r2SCAN+U predicts that orthorhombic RbNb$_3$VCl$_{11}$ (Pnma, orthorhombic) has an electron m* (∥ b) of 29 m_0 and an electron mass parallel to the a-axis of 40 m_0.